| compound | symmetry | system | theory | result |
|---|---|---|---|---|
| Mg2VN3 | No. 36 | - | an independent-particle absorption spectrum (r2SCAN, shifted to HSE06's gap) | IPA optical dielectric constant 5.70; reciprocal dispersive power 13.5; spread in the absorption edge across light polarizations 0.29 eV; calculated optical absorption edge minus bandgap 0.38 eV |
| Li8Ta2O5F4 | P2/m | - | r2SCAN+rVV10 with independent particles and HSE06's gap | IPA optical dielectric constant 4.38; reciprocal dispersive power 8.5; spread in the absorption edge across light polarizations 2.46 eV; maximum theoretical power conversion efficiency (PCE) of a solar absorber layer 500 nm thick 5.6 %; absorption coefficient at 589 nm 0.00 per μm |
| Tl3NbTe4 | No. 217 | gap: HSE06, wavelength: 589, thickness: 500 | r2SCAN+rVV10 with independent particles and HSE06's gap | IPA optical dielectric constant 10.28 |
| SbSBr | Pnma | - | an independent-particle absorption spectrum (r2SCAN+D4, shifted to HSE06's gap) | IPA optical dielectric constant 7.85; IPA birefringence Δn(0) in the static limit 0.440; index of refraction n(λ → ∞) at the independent-particle level 2.80; calculated optical absorption edge minus bandgap 0.22 eV |
| InAlSb2 | No. 115 | gap: HSE06, wavelength: 589, thickness: 500 | r2SCAN+rVV10 with independent particles and HSE06's gap | IPA optical dielectric constant 11.47 |
| LiCa2NTe | No. 123 | - | an independent-particle absorption spectrum (r2SCAN, shifted to HSE06's gap) | IPA optical dielectric constant 6.08; spread in the absorption edge across light polarizations 1.28 eV; calculated optical absorption edge minus bandgap 0.32 eV |
| NaAg2HS2 | No. 156 | - | r2SCAN with independent particles and r2SCAN's gap | IPA optical dielectric constant 6.45; spread in the absorption edge across light polarizations 1.48 eV |
| KMoAsO6 | No. 149 | - | r2SCAN with independent particles and HSE06's gap | IPA optical dielectric constant 4.08; reciprocal dispersive power 14.6; spread in the absorption edge across light polarizations 0.31 eV; maximum theoretical power conversion efficiency (PCE) of a solar absorber layer 500 nm thick 2.3 %; absorption coefficient at 589 nm 0.00 per μm |
| HfSiTe4 | No. 12 | - | r2SCAN+rVV10 with independent particles and r2SCAN+rVV10's gap | IPA optical dielectric constant 13.18; spread in the absorption edge across light polarizations 0.42 eV |
| BaCuScSe3 | No. 63 | - | an independent-particle absorption spectrum (r2SCAN, shifted to HSE06's gap) | IPA optical dielectric constant 7.20; IPA birefringence Δn(0) in the static limit 0.160; index of refraction n(λ → ∞) at the independent-particle level 2.68; spread in the absorption edge across light polarizations 0.70 eV; calculated optical absorption edge minus bandgap 0.70 eV |
| LaAgCdAs2 | P3m1 | gap: HSE06, wavelength: 2000, thickness: 500 | r2SCAN+rVV10 with independent particles and HSE06's gap | IPA optical dielectric constant 14.17 |
| strontium telluride | No. 194 | - | r2SCAN with independent particles and HSE06's gap | IPA optical dielectric constant 5.27; reciprocal dispersive power 10.3; spread in the absorption edge across light polarizations 0.04 eV; maximum theoretical power conversion efficiency (PCE) of a solar absorber layer 500 nm thick 2.7 %; absorption coefficient at 589 nm 0.00 per μm |